DFT results

## tetragonal K2HgTe4 in I-42d
DFT (r2SCAN) results
energy of formation: -0.60 eV per atom

## cubic Li2PdSn in F-43m
DFT (PBE) results
energy of formation: -0.58 eV per atom

## rhombohedral La2IrI2 in R-3m
DFT (PBE) results
energy of formation: -1.18 eV per atom

## orthorhombic MgMn2Ni6 in Fmmm
r²SCAN+rVV10 results
energy of formation: -0.07 eV per atom

## rhombohedral Cs2SnI3Br3 in R3m
r²SCAN+rVV10 results
energy of formation: -1.26 eV per atom

## monoclinic CrV4O6 in C2/m
r²SCAN+U results
energy of formation: -2.27 eV per atom

## trigonal Mn2Mo3O8 in P3m1
DFT (r2SCAN) results
energy of formation: -2.04 eV per atom

## tetragonal Ra3GeO5 in I4/mcm, no spin
DFT (r2SCAN) results
energy of formation: -2.61 eV per atom